indium phosphide, Mg(In)–P(In), charge 0, C1 symmetry, local vibrational mode: the highest of 12 found about its light atoms by DFT (r2SCAN) (remark: further local modes may be missing) → harmonic wavenumber 375 cm-1, harmonic wavenumber (64-site cell, one k-point) 371 cm-1
Ge₄Se₃S in P1̄, #2, Au(Ge) center, an ordered alloy, on the 2i site with 1 S + 2 Se neighbours at a mean 2.53 Å, with the pure elements as reservoirs by r²SCAN+rVV10 with HSE06 band edges (remark: not checked against measurements) → formation energy with Fermi level in mid gap 0.79 eV, most stable charge with Fermi level in mid gap -1 e
ditantalum silicide in I4/mcm, #140, isolated 0.78 nm thick (101) slab, 12 atomic layers, both faces Ta-terminated and cut 0.34 Å above the next Si layer by RPBE on rescaled r²SCAN geometries → density of states at the Fermi level 0.884 states/(eV atom)
near-surface N diffusion into the Al-terminated NiAl(100) slab, 1.5 N atoms/nm², from its most stable site up to 2.15 Å deep to that 2.15 to 4.3 Å deep by r²SCAN+rVV10 + harmonic transition-state theory on rescaled rev-vdW-DF2 geometries and vibrations (remark: not checked against measurements; run without spin, though it may be magnetic) → log10 of the rate constant in s⁻¹ (200 °C) 1.9, log10 of the rate constant in s⁻¹ (300 °C) 3.9, log10 of the rate constant in s⁻¹ (400 °C) 5.2
reaction MoCp2Cl2* → Mo(cyclo[CCHCHCHCH])CpCl2* + H* on Mo(110) precovered with 3.4 C2H5 per nm², 1.75 nm² cell by rev-vdW-DF2 (remark: this method missed its lab check on clean surfaces' barriers; further bonds break past the saddle) → energy of the transition state less that on the clean surface, both relative to the gas 0.09 eV
Si(100)-(2×1), with one H on each dimer atom, band of the Si-H stretch of SiH bonded to three Si (the highest in wavenumber of 3 such; one mode per cell) at the reacting site after the step Si-H* + Ir(acac)3 → Si-Ir(acac)2* + Hacac, 1.2 nm² cell by r²SCAN+rVV10 (remark: not checked against measurements; the product may have lower forms) → infrared intensity (per cell, field normal to the surface) 7.1 km/mol
V_Ga near the interface of pseudomorphic Al₀.₅Ga₀.₅N on GaN(0001), 4.2 Å into the GaN from interface 2, the N face, (000-1), of GaN against Al0.5Ga0.5N, at a site bonded to 4 N by DFT (r2SCAN) (remark: one site in one model; the defect moves or rebonds away from this site; the same calculation in HSE06 missed its lab check) → transition level above valence band of GaN (+3/0) 0.11 eV
non-crystalline In-Ga oxide of metal composition In:Ga = 1:2, Ga atom (bonded to 4 O at 1.81 to 1.91 Å) (the lower in coupling of 2 such), defect-free, quenched sample 4 by LAK on r²SCAN geometries (remark: such values missed their lab check; a learned potential made the glass) → quadrupole coupling C_Q of ⁷¹Ga -18.0 MHz
(101)-oriented α-cristobalite SiO₂ with a single-silanol surface concentration of 4.9 × 10¹⁴ cm⁻², adsorbed product of the step O-SbCl2* + H2S → O-SbCl(SH)* + HCl (earlier: SbCl3 binds at O-H and loses Cl as HCl), coverage 0.61 per nm² by r²SCAN on r²SCAN+rVV10 geometries (remark: the product may have lower forms) → shift of the vacuum level by the adsorbate (relative to the adsorbate-free surface) 0.05 eV
a 5-atom Pd cluster on Ti(0001), lowest form found, unreacted with the surface by r²SCAN+rVV10 (remark: this method missed its lab check; a larger cell may hold a lower, longer shape; the slab's magnetism may be an artefact; this method wrongly makes the bulk metal magnetic) → energy per atom relative to the bulk metal -0.81 eV
CH₂/Ru(0001) precovered with cod at a density of 1.3 nm⁻², 1.59 nm² cell, cod: 1,5-cyclooctadiene by rev-vdW-DF2 (remark: this method missed its lab check on clean surfaces; the clean surface's cell may differ in width) → change in adsorption energy from the clean surface (positive if weaker) 0.06 eV
aqueous oxidation of the Ge-H bond of GeH3-H by peracetic acid with HF, 3 further explicit waters, etchant at 1 mol/L, its parts already together, one-step oxidation by B3LYP-D4/C-PCM (remark: this method missed its lab check; B3LYP-D4 and ωB97M-V disagree, so the saddle may be misplaced; ωB97M-V's barriers for Ge and SiGe are far above those from measured etch rates) → Gibbs energy rise at 25 °C (between the two points that set ωB97M-V's barrier) 96.2 kJ/mol